DFT results

amorphous In-Ga-Zn oxide (In:Ga:Zn = 1:1:2), O vacancy (charge +1; the missing O was bonded to 3 In and 1 Zn; nearest metals Zn at 1.9 Å, In at 2.1 Å, In at 2.4 Å, In at 2.7 Å and Zn at 3.6 Å) by hybrid DFT (HSE06) (remark: not checked against measurements; a learned potential made the glass; it may ionize in a larger cell) -> relative energy E_rel (zero at the mean of the two neighboring charge states, positive for a never-stable form) 0.46 eV